Task: estimate the PBEsol result for a neutral vacant iron site (Va(Fe)) in L12 AlFe3 [Pm-3m] (supercell size: 32 atoms, chemical potential limit: Fe-rich).
Answer: defect formation enthalpy ΔH_f 1.92 eV

Task: estimate the SevenNet-l3i5 (machine-learned potential) result for a neutral vacant silicon site (Va(Si)) (site 1 of 2) in YSi2TaO8 [I-4m2] (36-atom supercell, referenced to the pure elements) (remark: doubtful).
Answer: defect formation enthalpy ΔH_f 13.10 eV

Q: What does r2SCAN+D3(BJ) give for the neutral oxygen self-interstitial (O(i)) in normal spinel magnesium gallate (28-atom supercell, referenced to the pure elements) (remark: doubtful: it includes the strain energy of another functional's geometry)?
A: The defect formation enthalpy ΔH_f is 2.10 eV.

Q: What does PBEsol give for a neutral vacant aluminum site (Va(Al)) in chalcopyrite GaAlP2 (32-atom supercell, referenced to the pure elements)?
A: The defect formation enthalpy ΔH_f is 4.75 eV.

Task: estimate the PBE result for a neutral vacant lead site (Va(Pb)) (site 2 of 2) in PZT 50/50 (Pb2ZrTiO6) [P4mm] (30-atom supercell, referenced to the pure elements).
Answer: defect formation enthalpy ΔH_f 4.08 eV

Task: estimate the PBEsol result for a neutral vacant silicon site (Va(Si)) (next to 1 Si and 3 Sn) in SnSi2 [Cm] (supercell size: 30 atoms, chemical potential limit: Sn-rich) (remark: doubtful: it includes the strain energy of another functional's geometry).
Answer: defect formation enthalpy ΔH_f 2.17 eV

Task: estimate the PET-OMat-S (machine-learned potential) result for a neutral In vacancy (site 1 of 2) in In2AlN3 [P3m1] (24-atom cell, from the pure elements).
Answer: defect formation enthalpy ΔH_f 6.01 eV

Q: What does MACE-MPA-0 (machine-learned potential) give for a neutral vacant aluminum site (Va(Al)) (next to 1 As and 3 P) in Al2PAs [R3m] (biaxially strained by -1% in the (0001) plane ({111} in cubic notation), cell of 28 atoms, elemental reference states)?
A: The defect formation enthalpy ΔH_f is 3.69 eV.

Task: estimate the PET-OMAD-S (machine-learned potential) result for a neutral vacant copper site (Va(Cu)) in AlCu [R-3m] (supercell size: 32 atoms, chemical potential limit: Al-rich).
Answer: defect formation enthalpy ΔH_f 0.81 eV

Q: What does PBEsol give for a neutral vacant cobalt site (Va(Co)) in cobalt aluminide (CoAl) [R-3m] (supercell size: 32 atoms, chemical potential limit: Co-rich)?
A: The defect formation enthalpy ΔH_f is 1.46 eV.

Task: estimate the PBE result for a neutral vacant ruthenium site (Va(Ru)) in BaSrRu2O6 [Imm2] (30-atom supercell, referenced to the pure elements) (remark: doubtful).
Answer: defect formation enthalpy ΔH_f 1.14 eV

Task: estimate the PBEsol result for a neutral vacant indium site (Va(In)) (6-fold site) in Ni2In3 [P-3m1] (supercell size: 30 atoms, chemical potential limit: Ni-rich) (remark: doubtful).
Answer: defect formation enthalpy ΔH_f 1.69 eV

Q: What does r2SCAN give for a neutral vacant zinc site (Va(Zn)) in zinc metastannate (ZnSnO3) [R32] (40-atom supercell, referenced to the pure elements)?
A: The defect formation enthalpy ΔH_f is 6.37 eV.

Q: What does PBEsol give for neutral germanium on the tin site (Ge(Sn)) in SnGeO4 [Cmmm] (24-atom supercell, referenced to the pure elements)?
A: The defect formation enthalpy ΔH_f is 0.11 eV.

Q: What does SevenNet-l3i5 (machine-learned potential) give for a neutral vacant gallium site (Va(Ga)) (site 2 of 6) in Ga6AlAs6Sb [P1] (28-atom supercell, referenced to the pure elements)?
A: The defect formation enthalpy ΔH_f is 2.07 eV.

Task: estimate the MACE-MPA-0+D3(BJ) (machine-learned potential) result for a neutral vacant oxygen site (Va(O)) in rh-indium sesquioxide (supercell size: 30 atoms, chemical potential limit: O-rich).
Answer: defect formation enthalpy ΔH_f 4.34 eV

Q: What does PBE give for a neutral Nb vacancy in HfNbCN [R3m] (28-atom cell, from the pure elements)?
A: The defect formation enthalpy ΔH_f is 3.15 eV.

Task: estimate the PBE+D3 result for the neutral copper self-interstitial (Cu(i)) in InCu7O4 [C2/m] (24-atom supercell, referenced to the pure elements) (remark: doubtful: it includes the strain energy of another functional's geometry).
Answer: defect formation enthalpy ΔH_f 1.22 eV

Q: What does PBE give for neutral tellurium on the platinum site (Te(Pt)) in PdPtTe2 [P-3m1] (36-atom supercell, referenced to the pure elements) (remark: doubtful: it includes the strain energy of another functional's geometry)?
A: The defect formation enthalpy ΔH_f is 2.59 eV.

Task: estimate the PBE+D3(BJ) result for a neutral vacant germanium site (Va(Ge)) in a sheet of germanium diselenide (GeSe2) (supercell size: 36 atoms, chemical potential limit: Se-rich) (remark: doubtful: it includes the strain energy of another functional's geometry).
Answer: defect formation enthalpy ΔH_f 2.20 eV

Q: What does PBEsol give for a neutral H interstitial in CdMgSSe [R3m] (28-atom cell, from the pure elements) (remark: doubtful)?
A: The defect formation enthalpy ΔH_f is 2.11 eV.

Task: estimate the PBEsol result for neutral niobium on the hafnium site (Nb(Hf)) in TiHfNbC3 [P3m1] (24-atom supercell, referenced to the pure elements).
Answer: defect formation enthalpy ΔH_f 0.68 eV

Q: What does SevenNet-l3i5 (machine-learned potential) give for the neutral manganese self-interstitial (Mn(i)) in manganese metal (Mn) [Fm-3m] (27-atom supercell, referenced to the pure elements)?
A: The defect formation enthalpy ΔH_f is 3.87 eV.

Q: What does PET-OMat-S (machine-learned potential) give for neutral hydrogen in an interstitial position (H(i)) in silver aluminum oxide (AgAlO2) [P63/mmc] (32-atom supercell, referenced to the pure elements)?
A: The defect formation enthalpy ΔH_f is 1.37 eV.